Compound  Symmetry  Case  Theory  Result
Ni7Co2Fe3  #115  ε_biax = +1.2% in the (001) plane  SevenNet-0 (machine-learned potential)  energy relative to the unstrained structure 1.479 meV/atom; mean in-plane stress (negative in compression) 1.757 GPa
1T-HfSe2  #164  ε_biax = -0.8% in the (0001) plane  optB88-vdW  energy relative to the unstrained structure 1.508 meV/atom; mean in-plane stress (negative in compression) -1.221 GPa
HgCd4Te5  #44  +1.5% strain along the [100] axis, no transverse cell relaxation  SevenNet-l3i5 (machine-learned potential)  energy relative to the unstrained structure 1.349 meV/atom; uniaxial stress σ (positive in tension) 0.778 GPa
4H-Ge  P63/mmc  +3% biaxial strain in the (0001) plane, other dimensions held  GFN1-xTB (tight binding)  energy relative to the unstrained structure 20.68 meV/atom; mean in-plane stress (negative in compression) 4.149 GPa